DFT results

According to LDA, the (101̄0) facet of Mg₂Sn [P6̄2m] (film thickness 9.7 Å) has an E_vac − E_F of 4.01 eV.
According to PBEsol, the (001) surface of rock-salt ScN [Fm-3m] (20.1 Å film) has an E_vac − E_F of 3.62 eV.
At the PBEsol level, arsenic on the selenium site (As_{Se}) (next to 3 Hf) in a sheet of Hf₃VSe₈ (x_As = 4.17%) shows an E_vac − E_F of 5.47 eV.
At the PBEsol level, the (112̄0) facet of FeCo₆ [R3̄m] (film thickness 6.1 Å) shows an E_vac − E_F of 4.53 eV.